{"compound": "Ir(EtCp)(cod) adsorbed on Ir(111) precovered with 5.6 CO per nm²", "system": "1.61 nm² cell, cod: 1,5-cyclooctadiene", "method": "r²SCAN+rVV10//rev-vdW-DF2", "remark": "the same calculation in rev-vdW-DF2 missed its lab check on clean surfaces", "chemisorption or physisorption energy (negative if bound) [eV]": -1.77, "coverage-induced change in adsorption energy from the clean surface (positive if weaker) [eV]": -0.11}
{"compound": "a-InGaO (In:Ga = 2:1)", "system": "O atom (bonded to 3 In and 1 Ga at 1.87 to 2.39 Å), defect-free, melt-quenched sample 5", "method": "r²SCAN", "remark": "such values missed their lab check; a learned potential made the glass", "¹⁷O NMR quadrupolar coupling parameter C_Q [MHz]": 2.17, "electric field gradient asymmetry parameter": 0.70}
{"compound": "F-terminated amorphous SiO2 (4.1 F nm⁻²)", "system": "O atom (bonded to O and Si of the surface) of adsorbed atomic O, surface coverage 0.69 nm⁻²", "method": "HSE06 ΔSCF on r²SCAN+rVV10 geometries", "remark": "not checked against measurements; one small patch, and a learned potential made the glass; the surface is metastable, as it has a lower form; a bond of the surface opens; less sure, as electrons probably drifted into a level that the hole pulls down", "ΔBE(O 1s) vs. gas-phase H2O (reference O bonded to 2 H) [eV]": -0.05}
{"compound": "Si–O bond cleavage in SiF3-OSiH3 (a cluster model of SiO2) by HF in aqueous solution", "system": "cluster-continuum, 1 added explicit waters, etchant at 1 M, addition–elimination via an adduct", "method": "ωB97M-V/SMD//B3LYP-D4", "remark": "this method missed its lab check; a structure keeps a stray imaginary mode", "Gibbs free energy of the second intermediate (adduct) relative to the separated reactants at 25 °C [kJ/mol]": 21.2}
{"compound": "reaction Al(Me-amd)* → Al* + Me-amd* on Al-terminated NiAl(100)", "system": "Me-amd: N,N'-dimethylacetamidinate", "method": "harmonic transition-state theory on RPBE//rev-vdW-DF2", "log10(kf/s⁻¹) at 200 °C": 6.8, "log10(kf/s⁻¹) at 300 °C": 7.9, "log10(kf/s⁻¹) at 400 °C": 8.8, "log10 of the reverse rate constant in s⁻¹ at 300 °C, per site at unit coverages": 2.4}
{"compound": "a-GaZnO (Ga:Zn = 1:5)", "system": "Zn atom (bonded to 4 O at 1.96 to 2.03 Å), defect-free, melt-quenched sample 3", "method": "HSE06 on r²SCAN geometries", "remark": "such values missed their lab check; a learned potential made the glass", "⁶⁷Zn quadrupolar coupling constant C_Q [MHz]": -23.6}
{"compound": "H3PO4-assisted hydrolysis of the Si–Si bond in the silicon cluster model SiH(OH)2-SiH3 in aqueous solution", "system": "adduct-free direct pathway, 1 M etchant, 3 added explicit waters", "method": "ωB97M-V/SMD//B3LYP-D4", "remark": "this method missed its lab check", "effective activation Gibbs energy at 25 °C (maximum rise above the lowest preceding minimum, reactants included) [kJ/mol]": 102.3, "base-10 logarithm of the per-bond Eyring rate in s⁻¹ at 25 °C and an etchant concentration of 1 mol L⁻¹": -5.1, "log10 of the dilute-limit bimolecular TST rate constant per bond in M⁻¹ s⁻¹ at 25 °C": -5.1}
{"compound": "surface formed by adsorbing 7.1 O per nm² on clean NiSi(010) (Miller indices in the Pnma cell whose shortest axis is b)", "system": "reaction 1/2 O2(g) → O(surface), 1.13 nm² slab cell", "method": "RPBE//r²SCAN+rVV10", "remark": "not checked against measurements; a rebuilt layer, which a real surface needn't reach; the starting surface has a lower form", "mean reaction energy between zero coverage and this coverage [eV]": -3.32, "interval-averaged reaction energy (coverage from 3.5/nm² to the current coverage) [eV]": -3.39}
{"compound": "bcc Mo(001)/C/bcc Mo(001) junction with 6.7 C atoms per nm²", "system": "from bottom to top, no twist between close-packed directions", "method": "r²SCAN", "remark": "this method missed its lab check; an idealized interface; a lower electronic state may exist; it has moments that may be an artifact", "minimum work of separation [J/m^2]": 4.49}
{"compound": "silicon dangling bond with back bonds to two oxygen atoms and one silicon atom near the interface of SiO2 with Si0.75Ge0.25(110) strained to match the silicon lattice", "system": "1.4 Å into the amorphous SiO2 from interface 1, total charge 0, reaction: Si• + H2S → Si-SH + H", "method": "LC-ωPBE", "remark": "one path at one site in one model; the bonds that change differ from those named; the released atom ends up bonded, not free; an end point may not be fully relaxed; more than one step, with one saddle converged; the path dips below its start; not checked against measurements", "Ea,fwd [eV]": 0.36}
{"compound": "Ge(GeH3)3-GeH3 germanium cluster model with its Ge-Ge bond oxidized by peroxyacetic acid and HF in aqueous solution", "system": "concerted oxidation pathway, 3 extra explicit waters, 1 mol L⁻¹ pre-associated etchant", "method": "PBE0-D3(BJ)/SMD//B3LYP-D4", "remark": "this method missed its lab check; B3LYP-D4 and ωB97M-V disagree, so the saddle may be misplaced; ωB97M-V's barriers for Ge and SiGe are far above those from measured etch rates", "effective activation Gibbs energy at 25 °C (maximum rise above the lowest preceding minimum, reactants included) [kJ/mol]": 130.7, "log10 of the pseudo-first-order Eyring rate constant per bond in s⁻¹ at 25 °C and 1 mol/L preassociated etchant": -10.1}
{"compound": "TiN", "space_group": "Fm-3m", "system": "cleavage through a sheet of Cr on Ti sites in the (100) plane, 2.79 Cr per nm² or 1 per 4 primitive cells of the plane, neutral cell, cut between atomic planes 2.12 Å apart, with Ti and N outermost on both sides", "method": "r²SCAN", "largest local moment μ_max for a cleavage gap opened by 0.25 Å without relaxation [μB]": 2.38, "largest local moment μ_max for a cleavage gap opened by 0.37 Å without relaxation [μB]": 2.40, "largest local moment μ_max for a cleavage gap opened by 0.45 Å without relaxation [μB]": 2.43, "largest local moment μ_max for a cleavage gap opened by 0.65 Å without relaxation [μB]": 2.59, "largest local moment μ_max for a cleavage gap opened by 0.9 Å without relaxation [μB]": 2.74, "largest local moment μ_max for a cleavage gap opened by 1.4 Å without relaxation [μB]": 2.80}
{"compound": "β-Si3N4(10-10) with 4.5 NH2 and 4.5 NH per nm², after adsorbing 6.0 HF per nm²", "system": "1.32 nm² slab cell", "method": "r²SCAN+rVV10", "ΔV_vac relative to the unmodified surface, referenced to the bulk-like potential in the slab interior [eV]": 0.00}
{"compound": "initial complex of RuF5 with SiCl4 on the gas-phase ligand-exchange pathway to RuClF4 + SiCl3F", "system": "quartet spin state", "method": "ωB97M-V//ωB97X-D3(BJ)", "remark": "not checked against measurements", "enthalpy at 298 K with respect to the infinitely separated reactants [kJ/mol]": -66.0}
{"compound": "NF3 adsorbed on H-terminated Si(110), with one H on each top Si atom", "system": "intact molecule, surface coverage 0.80 nm^-2", "method": "r²SCAN+rVV10", "remark": "at best metastable, as a reacted form is lower in r2SCAN+rVV10", "minimum non-bonding separation of adsorbate N from surface Si [angstrom]": 3.41, "largest Δd(F-N) on adsorption [angstrom]": -0.001}
{"compound": "amorphous oxide with a metal composition of In:Ga:Zn = 5:1:3", "system": "In atom (bonded to 5 O; 3.93 Å from the defect) at an O vacancy holding one H (charge -1; as H on metal; the missing O was bonded to 3 In and 1 Zn; nearest metals In at 2.0 Å, In at 2.0 Å, Zn at 2.3 Å, In at 2.5 Å and In at 3.7 Å)", "method": "HSE06 on r²SCAN geometries", "remark": "such values missed their lab check, which had only other elements; a learned potential made the glass; it may ionize in a larger cell; metals trap two of the electrons, and in HSE06 such forms are almost never as stable as charge +1", "¹¹⁵In NQCC (C_Q) [MHz]": 269}